DFT results

Pb4Se3S5 (space group Cm)
functional: r2SCAN meta-GGA
calculated density: 6.127 g/cm³
mean NN distance: 2.720 angstrom
unit cell dimension a: 13.32 angstrom
cell length b: 7.880 angstrom
cell length c: 7.685 angstrom
conventional unit cell angle β: 124.6 deg

tetragonal Y2NiCuC (space group P4/mmm, no. 123)
functional: DFT (PBEsol)
ρλ figure of merit for basal-plane transport: 16.58 10⁻¹⁶ Ω m²
c-axis resistivity scaling figure of merit (ρ_0λ): 7.727 10⁻¹⁶ Ω m²
Poisson's ratio from the Hill-averaged bulk and shear moduli: 0.295
v_L (polycrystal): 5.513 km s⁻¹
speed of sound (shear waves, polycrystal): 2.973 km s⁻¹
Debye characteristic temperature from elastic data: 382.8 K

orthorhombic Si3CSn2 (space group Imm2, no. 44), +1.5% biaxial strain in the (100) plane
functional: PET-OMAD-S (machine-learned potential)
cell volume per atom: 20.6 A^3/atom

hexagonal BaCaOTe (space group P63mc, no. 186)
functional: DFT (PBEsol)
Debye characteristic temperature from elastic data: 201.2 K

Cu2ZrS3 (space group C2/m)
functional: DFT (PBEsol)
remark: doubtful
hole effective mass (harmonic mean over directions): 0.655 mₑ

Tl2Te5 (space group I4/m)
functional: r2SCAN meta-GGA
ΔE_f: -0.09 eV atom⁻¹

monoclinic MgFe2O3 (space group C2/m, no. 12), at 3 GPa
functional: HSE06 hybrid DFT
remark: not the ground state; doubtful
maximum zone-centre phonon frequency ω_max of the modelled cell: 960.0 cm⁻¹
largest on-site spin moment: 3.561 μ_B

monoclinic Rb2NaInI4 (space group P2/m, no. 10)
functional: r2SCAN+D3(BJ)-ATM
remark: doubtful
hole effective mass (harmonic mean over directions): 1.126 mₑ

monoclinic MgV2I6 (space group C2/m, no. 12)
functional: HSE06+D3(BJ)
remark: doubtful
hole effective mass (harmonic mean over directions): 2.359 mₑ

tetragonal Nb2RuAg (space group P4/mmm, no. 123)
functional: PET-OMat-S (machine-learned potential)
polycrystalline shear modulus in the Voigt-Reuss-Hill approximation: 66.48 GPa
isotropic Young's modulus in the Voigt–Reuss–Hill (VRH) scheme: 178.2 GPa
C11: 216.0 GPa
C12: 176.8 GPa
C13: 153.3 GPa
C33: 281.5 GPa

RbK2AgO2 (space group I4/mmm)
functional: DFT (PBEsol)
lowest optical phonon frequency at Γ (imaginary shown as negative): 58.38 cm⁻¹
average lattice thermal conductivity at room temperature: 1.404 W/(m K)
basal-plane (⊥ c) lattice thermal conductivity at room temperature: 1.247 W/(m K)
κ_L,c(300 K): 1.716 W/(m K)
average lattice thermal conductivity of the isotopically pure crystal at room temperature: 1.409 W/(m K)
direction-averaged optical dielectric constant: 3.506

monoclinic Mg2BN2Cl (space group C2/c, no. 15)
functional: B3LYP
remark: without LO-TO splitting
highest-frequency Γ mode without LO–TO splitting: 1746 cm⁻¹